Formula  Symmetry  Case  Theory  Density of electronic states g(E) within roughly 0.2 eV on either side of the Fermi level [states/eV per atom]
Y₅CS₅(100)  C2/m, No. 12  17.2 Å slab  HSE12  0.208
Zr₃Fe(100)  Cmcm, No. 63  6.5 Å slab  DFT (PBEsol)  1.164
VW₅Mo₆(001)  Immm, No. 71  6.6 Å slab  r2SCAN+SOC  0.829
MgYPd₄Sn₂  R3̄m, No. 166  -  r2SCAN+D3(BJ)-ATM  0.394